Calculated properties

transition-state theory on optB88-vdW//r2SCAN+rVV10 run on clean copper (100) surface, reaction MoCl5 → MoCl4* + Cl* at a full inhibitor layer of aniline (bound by aniline → C6H6N* + ½ H2; 3.9 per nm²), 1.01 nm² cell, gas at 10 Pa (remark: not checked against measurements; from a constrained structure, not a true saddle; the adsorbed precursor is ionized, so this holds only at about one per cell; the inhibitors move aside, over an unknown barrier; the product can fall back, so it assumes a further step that takes 1 s; the top may be a constrained point on the way into the layer; with estimated vibrations) finished: log10 of the site-normalized net reaction rate in s⁻¹ at 250 °C, with competing channels neglected = -4.2, log10 of the site-normalized net reaction rate in s⁻¹ at 400 °C, with competing channels neglected = -3.4, log10 of the site-normalized net reaction rate in s⁻¹ at 550 °C, with competing channels neglected = -4.5
optB88-vdW//r2SCAN+rVV10 run on H-covered Si0.5Ge0.5(100)-(2×1) in which both atoms of every dimer carry one H each, reaction Ge-H* + SiCl4 → Ge-Cl* + SiHCl3, 1.22 nm² cell (remark: r2SCAN+rVV10 missed its lab check on barriers; one random arrangement of the alloy) finished: reaction barrier from the adsorbed state = 1.36 eV, E_TS − E(separated reactants) = 0.93 eV
HSE06-D3(BJ)//r2SCAN+rVV10 run on amorphous HfO2 surface bearing 6.7 OH groups per nm², reaction OH* + OctSH → C8H17S* + H2O (OctSH = 1-octanethiol), 2.39 nm² cell (remark: r2SCAN+rVV10 missed its lab check on barriers; a lower path may exist; one patch of a glass that a learned potential made) finished: reaction barrier from the adsorbed state = 0.60 eV, E_TS − E(separated reactants) = -1.16 eV
optB88-vdW//r2SCAN+rVV10 run on non-crystalline Al2O3 with an areal fluorine density of 7.2 atoms nm⁻², bis(cyclopentadienyl)ruthenium adsorbed, 1.11 nm² cell (remark: not checked against measurements; one patch of a glass that a learned potential made; the slab has a lower form) finished: energy of molecular adsorption, with negative values meaning bound = -1.08 eV
HSE06-D3(BJ)//r2SCAN+rVV10 run on OH/H-terminated Si(100)-(2×1) (one of each per dimer, all OH on the same side of the dimer row), MoOCl4 adsorbed, 1.18 nm² cell (remark: not checked against measurements; an electron probably moves on adsorption; its electronic state is in doubt) finished: energy of molecular adsorption, with negative values meaning bound = -1.40 eV
ωB97M-V//r2SCAN+rVV10 run on amorphous SiO2 with 4.1 OH per nm², reaction C7H5O2* + H* → PhCOOH at a full inhibitor layer of benzoic acid (bound by PhCOOH + OH* → C7H5O2* + H2O; 3.4 per nm²), 1.45 nm² cell (remark: r2SCAN+rVV10 missed its lab check on layers' densities and losses; one patch of a glass that a learned potential made; the slab has a lower form) finished: E_rxn, adsorbed final state = 0.80 eV, overall reaction energy to the desorbed, non-interacting products = 1.82 eV, energy of desorption of the volatile product = 1.02 eV
transition-state theory on rev-vdW-DF2//r2SCAN+rVV10 run on clean cobalt (0001) surface, reaction C4H9S* → C4H9* + S* at a full inhibitor layer of butanethiol (bound by BuSH → C4H9S* + ½ H2; 6.1 per nm²), 1.47 nm² cell (remark: r2SCAN+rVV10 missed its lab check on layers' densities and losses; other bonds change too; the products may lie far above their lowest places; with estimated vibrations) finished: log10 k_r (reverse reaction, k_r in s⁻¹) at 250 °C = 12.6
transition-state theory on HSE06-D3(BJ)//r2SCAN+rVV10 run on non-crystalline Si3N4 with areal densities of 4.3 F and 4.3 NH per square nanometre, reaction F* + Hf(OtBu)4 → OtBu* + HfF(OtBu)3 (Hf(OtBu)4 = tetrakis(tert-butoxo)hafnium), 1.16 nm² cell, gas at 10 Pa (remark: r2SCAN+rVV10 missed its lab check on sticking probabilities; crowded by its periodic images; its edge-sharing tetrahedra may be unusually reactive; one patch of a glass that a learned potential made; the slab has a lower form; with estimated vibrations) finished: log10 of the site-normalized net reaction rate in s⁻¹ at 150 °C, with competing channels neglected = -5.7, log10 of the site-normalized net reaction rate in s⁻¹ at 250 °C, with competing channels neglected = -5.7, log10 of the site-normalized net reaction rate in s⁻¹ at 350 °C, with competing channels neglected = -5.6, log10 of the site-normalized net reaction rate in s⁻¹ at 450 °C, with competing channels neglected = -5.6
r2SCAN+rVV10 run on clean ruthenium (0001) surface, H2 adsorbed on a full inhibitor layer of CF3COOH (bound by CF3COOH → C2O2F3* + ½ H2; 6.3 per nm²), 1.57 nm² cell finished: change in the cell's dipole moment on adsorption (positive if its positive end points outward) = 0.03 e Å, ΔΦ_ads = -0.05 eV, zero-point correction to the adsorption energy, ΔE_ZPE = 0.14 eV, adsorption entropy ΔS_ads at 250 °C and 1 bar, harmonic approximation = -121 J/(mol K)
optB88-vdW//r2SCAN+rVV10 run on bare c-TaN(100) (distorted), reaction MoO2Cl2 → MoO2Cl* + Cl* at a full inhibitor layer of pyridine (bound by pyridine → C5H4N* + ½ H2; 5.2 per nm²), less one molecule per cell,, 1.54 nm² cell (remark: not checked against measurements; its electronic state is in doubt; the ideal slab's distortion is peculiar to this cell) finished: reaction energy with the products still adsorbed, referenced to the separated reactants = -2.85 eV
r2SCAN+rVV10 run on bare WC(0001), W termination, MoF6 adsorbed, 0.88 nm² cell finished: closest F···W contact, F of the molecule to W of the surface = 2.07 Å, relative lengthening of the molecule's most elongated Mo-F bond upon adsorption = 12 %, net Bader charge on the adsorbed molecule = -1.24 e
transition-state theory on optB88-vdW//r2SCAN+rVV10 run on clean tungsten (110) surface, reaction HfCp(OMe)3 → Hf(C5H5)(OMe)2* + OMe* (HfCp(OMe)3 = (cyclopentadienyl)trimethoxohafnium) at a full inhibitor layer of acetic acid (bound by AcOH → C2H3O2* + ½ H2; 7.4 per nm²), less one molecule per cell,, 1.48 nm² cell, gas at 10 Pa (remark: not checked against measurements; from a constrained structure, not a true saddle; the inhibitors move aside, over an unknown barrier; with estimated vibrations) finished: log k (base 10, k in s⁻¹) for the surface reaction from the adsorbed state at 250 °C = -27.8
transition-state theory on HSE06-D3(BJ)//r2SCAN+rVV10 run on amorphous Si2N2O functionalized with NH2 at 1.7/nm², OH at 3.4/nm² and NH at 3.4/nm², reaction O-H* + Hf(OtBu)4 → O-Hf(OtBu)3* + tBuOH (Hf(OtBu)4 = tetrakis(tert-butoxo)hafnium), 1.18 nm² cell, gas at 10 Pa (remark: r2SCAN+rVV10 missed its lab check on sticking probabilities; a lower, reacted state exists; crowded by its periodic images; its edge-sharing tetrahedra may be unusually reactive; one patch of a glass that a learned potential made; the slab has a lower form) finished: log10 of the site-normalized net reaction rate in s⁻¹ at 150 °C, with competing channels neglected = 4.1, log10 of the site-normalized net reaction rate in s⁻¹ at 250 °C, with competing channels neglected = 3.4, log10 of the site-normalized net reaction rate in s⁻¹ at 350 °C, with competing channels neglected = 1.9, log10 of the site-normalized net reaction rate in s⁻¹ at 450 °C, with competing channels neglected = 0.9
HSE06-D3(BJ)//r2SCAN+rVV10 run on hydroxylated hexagonal La2O3(0001) (10.0 OH/nm²), reaction MoCl5 → MoCl4* + Cl* at a full inhibitor layer of butanethiol (bound by BuSH + OH* → C4H9S* + H2O; 5.8 per nm²), less one molecule per cell,, 1.20 nm² cell (remark: not checked against measurements; other bonds change too; the inhibitors move aside, over an unknown barrier; the slab has a lower form; the surface has many forms, and lower ones may exist) finished: reaction energy with the products still adsorbed, referenced to the separated reactants = -0.68 eV
optB88-vdW//r2SCAN+rVV10 run on clean TiN(100), Mo(CO)6 adsorbed on a full inhibitor layer of aniline (bound by aniline → C6H6N* + ½ H2; 4.5 per nm²), 1.78 nm² cell (remark: not checked against measurements) finished: energy of molecular adsorption, with negative values meaning bound = -0.42 eV
transition-state theory on r2SCAN+rVV10 run on bare CoSi2(111), ending in a Si-Co-Si trilayer, reaction Hf(NMe2)4 → Hf(NMe2)3* + NMe2* (Hf(NMe2)4 = tetrakis(dimethylamido)hafnium) at a full inhibitor layer of aniline (bound by aniline → C6H6N* + H*; 3.6 per nm²), 1.10 nm² cell, gas at 10 Pa (remark: not checked against measurements; a surface atom is drawn up, over an unknown barrier; from a constrained structure, not a true saddle; the final products' energy is unknown; with estimated vibrations) finished: log10 of the site-normalized net reaction rate in s⁻¹ at 150 °C, with competing channels neglected = -40.6, log10 of the site-normalized net reaction rate in s⁻¹ at 250 °C, with competing channels neglected = -34.4, log10 of the site-normalized net reaction rate in s⁻¹ at 350 °C, with competing channels neglected = -30.1
r2SCAN+rVV10 run on clean molybdenum (110) surface, MoF6 adsorbed on a full inhibitor layer of bis(dimethylamino)dimethylsilane (bound by SiMe2(NMe2)2 → SiC6H17N2* + ½ H2; 2.0 per nm²), less one molecule per cell,, 1.54 nm² cell finished: closest F···Mo contact, F of the molecule to Mo of the surface = 2.17 Å, min. d(Mo···Mo) between adsorbate and surface = 2.42 Å, precursor Mo height relative to the top of the undisturbed layer (highest heavy atom) = -2.7 Å, net Bader charge on the adsorbed molecule = -2.36 e